1. BaCaO2 in P4/mmm: DFT-r2SCAN (remark: doubtful: two programs disagree under PBEsol) energy of mixing from BaO and CaO in the Fm-3m structure 199.3 meV/atom
2. LiAg₂Si in #225: AM05 lowest optical phonon at the zone centre (negative if imaginary) 106.2 cm⁻¹
3. KBrI₂ in #194: DFT-r2SCAN formation energy -0.98 eV/atom
4. MgWRh2 in P4/mmm, +1.5% biaxial strain in the (100) plane: DFT-r2SCAN (remark: doubtful) energy relative to the unstrained cell 6.026 meV/atom